DFT results

rutile tin(IV) oxide, rhodium-on-tin substitution, charge 0, spin 1/2, about D2h symmetry, nucleus: Sn with 6 O at 2.06 to 2.07 Å, 3.7 Å from the atom with the most spin, mean of 4 alike
functional: HSE
remark: the isotropic part lacks core polarization
Fermi contact term of the ¹¹⁹Sn hyperfine interaction: 5.45 MHz
anisotropic part (A∥ − a)/2 of the ¹¹⁹Sn hyperfine interaction: 0.36 MHz

alpha-quartz SiO2 (P3221), Hf on Si's site next to Sn on Si's site, charge +1, spin 1/2, about C1 symmetry, nucleus: Sn with 4 O at 1.90 to 2.01 Å, part of the defect, 2.01 Å from the atom with the most spin
functional: r²SCAN on HSE06 geometries
remark: the isotropic part lacks core polarization
Fermi contact term of the ¹¹⁹Sn hyperfine interaction: 428 MHz
anisotropic part (A∥ − a)/2 of the ¹¹⁹Sn hyperfine interaction: 12.4 MHz